Calculated properties

- tetragonal W<sub>4</sub>Cr (space group I4/mmm, #139): r²SCAN volume 15.1 Å³ per atom
- calcium zirconate (010) grown on Y<sub>2</sub>MoO<sub>6</sub>(100): r²SCAN+rVV10 work of separation 1.76 J/m², shortest distance across 2.28 Å, interface dipole -0.390 eV
- sodium chloride (100) on top of Bi<sub>2</sub>MoO<sub>6</sub>(100), fit 2: r²SCAN+rVV10 with HSE06 band edges valence offset (film less substrate) -0.588 eV, conduction offset (film less substrate) 3.05 eV
- zirconium(0001)–ZrO2-terminated barium zirconate (001) (cubic perovskite type) interface: r²SCAN+rVV10 with HSE06 band edges electron barrier 0.663 eV